Calculated properties

compound & system & theory & remark & result \\
\hline
gaseous PEt2 & name: diethylphosphorus & binary-encounter-Bethe (BEB) theory on G0W0 levels//ωB97X-D3(BJ) & not checked against measurements & total electron-impact ionization cross section Q$_{ion}$(10 eV) 0.351 Å²; total electron-impact ionization cross section Q$_{ion}$(12 eV) 1.09 Å²; total electron-impact ionization cross section Q$_{ion}$(15 eV) 2.85 Å²; total electron-impact ionization cross section Q$_{ion}$(20 eV) 6.64 Å²; total electron-impact ionization cross section Q$_{ion}$(30 eV) 11.9 Å²; total electron-impact ionization cross section Q$_{ion}$(50 eV) 15.8 Å² \\
gaseous GaCl(OH2) & name: aquachlorogallium & binary-encounter-Bethe (BEB) theory on G0W0 levels//ωB97X-D3(BJ) & not checked against measurements & total electron-impact ionization cross section Q$_{ion}$(10 eV) 0.132 Å²; total electron-impact ionization cross section Q$_{ion}$(12 eV) 0.751 Å²; total electron-impact ionization cross section Q$_{ion}$(15 eV) 2.13 Å²; total electron-impact ionization cross section Q$_{ion}$(20 eV) 4.28 Å²; total electron-impact ionization cross section Q$_{ion}$(30 eV) 7.03 Å²; total electron-impact ionization cross section Q$_{ion}$(50 eV) 9.17 Å² \\
gaseous AsMe2Ph & name: dimethyl(phenyl)arsine & binary-encounter-Bethe (BEB) theory on G0W0 levels//ωB97X-D3(BJ) & not checked against measurements & total electron-impact ionization cross section Q$_{ion}$(10 eV) 0.577 Å²; total electron-impact ionization cross section Q$_{ion}$(12 eV) 1.94 Å²; total electron-impact ionization cross section Q$_{ion}$(15 eV) 4.78 Å²; total electron-impact ionization cross section Q$_{ion}$(20 eV) 10.4 Å²; total electron-impact ionization cross section Q$_{ion}$(30 eV) 18.3 Å²; total electron-impact ionization cross section Q$_{ion}$(50 eV) 24.1 Å² \\
gaseous RuCpCl(CO)2 & name: dicarbonylchloro(cyclopentadienyl)ruthenium & binary-encounter-Bethe (BEB) theory on G0W0 levels//ωB97X-D3(BJ) & not checked against measurements & total electron-impact ionization cross section Q$_{ion}$(10 eV) 0.548 Å²; total electron-impact ionization cross section Q$_{ion}$(12 eV) 2.04 Å²; total electron-impact ionization cross section Q$_{ion}$(15 eV) 4.79 Å²; total electron-impact ionization cross section Q$_{ion}$(20 eV) 10.2 Å²; total electron-impact ionization cross section Q$_{ion}$(30 eV) 18.5 Å²; total electron-impact ionization cross section Q$_{ion}$(50 eV) 25.4 Å² \\
gaseous MoHF2 & name: difluorohydridomolybdenum & binary-encounter-Bethe (BEB) theory on G0W0 levels//ωB97X-D3(BJ) & not checked against measurements & total electron-impact ionization cross section Q$_{ion}$(10 eV) 0.0411 Å²; total electron-impact ionization cross section Q$_{ion}$(12 eV) 0.332 Å²; total electron-impact ionization cross section Q$_{ion}$(15 eV) 0.989 Å²; total electron-impact ionization cross section Q$_{ion}$(20 eV) 2.60 Å²; total electron-impact ionization cross section Q$_{ion}$(30 eV) 4.91 Å²; total electron-impact ionization cross section Q$_{ion}$(50 eV) 6.94 Å² \\
gaseous PO(OH)2 & name: dihydroxooxophosphorus & binary-encounter-Bethe (BEB) theory on G0W0 levels//ωB97X-D3(BJ) & not checked against measurements & total electron-impact ionization cross section Q$_{ion}$(10 eV) 0.0159 Å²; total electron-impact ionization cross section Q$_{ion}$(12 eV) 0.130 Å²; total electron-impact ionization cross section Q$_{ion}$(15 eV) 0.687 Å²; total electron-impact ionization cross section Q$_{ion}$(20 eV) 2.19 Å²; total electron-impact ionization cross section Q$_{ion}$(30 eV) 4.73 Å²; total electron-impact ionization cross section Q$_{ion}$(50 eV) 7.23 Å² \\
gaseous Sb(NHMe)3 & name: tris(methylamido)antimony & binary-encounter-Bethe (BEB) theory on Hartree-Fock orbitals with an ωB97M-V threshold & not checked against measurements & total electron-impact ionization cross section Q$_{ion}$(10 eV) 0.499 Å²; total electron-impact ionization cross section Q$_{ion}$(12 eV) 1.45 Å²; total electron-impact ionization cross section Q$_{ion}$(15 eV) 3.31 Å²; total electron-impact ionization cross section Q$_{ion}$(20 eV) 7.48 Å²; total electron-impact ionization cross section Q$_{ion}$(30 eV) 13.7 Å²; total electron-impact ionization cross section Q$_{ion}$(50 eV) 18.8 Å² \\
gaseous AlMe2(tBu) & name: (tert-butyl)dimethylaluminium & binary-encounter-Bethe (BEB) theory on G0W0 levels//ωB97X-D3(BJ) & not checked against measurements & total electron-impact ionization cross section Q$_{ion}$(10 eV) 0.208 Å²; total electron-impact ionization cross section Q$_{ion}$(12 eV) 0.909 Å²; total electron-impact ionization cross section Q$_{ion}$(15 eV) 3.25 Å²; total electron-impact ionization cross section Q$_{ion}$(20 eV) 8.60 Å²; total electron-impact ionization cross section Q$_{ion}$(30 eV) 15.9 Å²; total electron-impact ionization cross section Q$_{ion}$(50 eV) 21.3 Å² \\
gaseous VOF & name: fluorooxovanadium & binary-encounter-Bethe (BEB) theory on Hartree-Fock orbitals with an ωB97M-V threshold & not checked against measurements & total electron-impact ionization cross section Q$_{ion}$(10 eV) 0.0248 Å²; total electron-impact ionization cross section Q$_{ion}$(12 eV) 0.140 Å²; total electron-impact ionization cross section Q$_{ion}$(15 eV) 0.607 Å² \\
gaseous Si(NCO)2 & name: bis(isocyanato)silicon & binary-encounter-Bethe (BEB) theory on G0W0 levels//ωB97X-D3(BJ) & not checked against measurements & total electron-impact ionization cross section Q$_{ion}$(10 eV) 0.0232 Å²; total electron-impact ionization cross section Q$_{ion}$(12 eV) 0.341 Å²; total electron-impact ionization cross section Q$_{ion}$(15 eV) 1.41 Å²; total electron-impact ionization cross section Q$_{ion}$(20 eV) 3.64 Å²; total electron-impact ionization cross section Q$_{ion}$(30 eV) 7.41 Å²; total electron-impact ionization cross section Q$_{ion}$(50 eV) 10.9 Å² \\
gaseous Te(NMe2)(OH) & name: (dimethylamido)(hydroxo)tellurium & binary-encounter-Bethe (BEB) theory on G0W0 levels//ωB97X-D3(BJ) & not checked against measurements & total electron-impact ionization cross section Q$_{ion}$(10 eV) 0.715 Å²; total electron-impact ionization cross section Q$_{ion}$(12 eV) 1.64 Å²; total electron-impact ionization cross section Q$_{ion}$(15 eV) 3.37 Å²; total electron-impact ionization cross section Q$_{ion}$(20 eV) 6.76 Å²; total electron-impact ionization cross section Q$_{ion}$(30 eV) 11.5 Å²; total electron-impact ionization cross section Q$_{ion}$(50 eV) 15.2 Å² \\
gaseous BMe2(acac) & name: (acetylacetonato)dimethylborane & binary-encounter-Bethe (BEB) theory on Hartree-Fock orbitals with an ωB97M-V threshold & not checked against measurements & total electron-impact ionization cross section Q$_{ion}$(10 eV) 0.206 Å²; total electron-impact ionization cross section Q$_{ion}$(12 eV) 0.602 Å²; total electron-impact ionization cross section Q$_{ion}$(15 eV) 2.03 Å²; total electron-impact ionization cross section Q$_{ion}$(20 eV) 6.20 Å²; total electron-impact ionization cross section Q$_{ion}$(30 eV) 13.1 Å²; total electron-impact ionization cross section Q$_{ion}$(50 eV) 19.3 Å² \\
gaseous InMe2(iBu) & name: isobutyldimethylindium & binary-encounter-Bethe (BEB) theory on G0W0 levels//ωB97X-D3(BJ) & not checked against measurements & total electron-impact ionization cross section Q$_{ion}$(10 eV) 0.354 Å²; total electron-impact ionization cross section Q$_{ion}$(12 eV) 1.10 Å²; total electron-impact ionization cross section Q$_{ion}$(15 eV) 3.63 Å²; total electron-impact ionization cross section Q$_{ion}$(20 eV) 8.95 Å²; total electron-impact ionization cross section Q$_{ion}$(30 eV) 16.4 Å²; total electron-impact ionization cross section Q$_{ion}$(50 eV) 22.4 Å² \\
gaseous IrOBr & name: bromooxoiridium & binary-encounter-Bethe (BEB) theory on G0W0 levels//ωB97X-D3(BJ) & not checked against measurements & total electron-impact ionization cross section Q$_{ion}$(10 eV) 0.0385 Å²; total electron-impact ionization cross section Q$_{ion}$(12 eV) 0.569 Å²; total electron-impact ionization cross section Q$_{ion}$(15 eV) 2.11 Å²; total electron-impact ionization cross section Q$_{ion}$(20 eV) 4.77 Å²; total electron-impact ionization cross section Q$_{ion}$(30 eV) 8.16 Å²; total electron-impact ionization cross section Q$_{ion}$(50 eV) 10.8 Å² \\